Simulation summary

According to optPBE-vdW, PtTe₅ (Cmmm) (at 1.5 GPa) has a density of states within about 0.2 eV of the Fermi level of 0.338 states/eV per atom.
At the PBEsol level, Pt₂EuSrGe₆ (Amm2) shows a net magnetic moment of 0.68 μB/atom.
At the PBEsol level, GaCoFeV (F4̄3m) (+0.8% biaxial strain in the (001) plane) shows a lowest optical phonon at the zone centre (negative if imaginary) of 206.0 cm⁻¹.
At the HSE06 level, marcasite-type osmium dinitride (remark: without LO-TO splitting) shows a highest zone-center phonon frequency of 964 cm-1.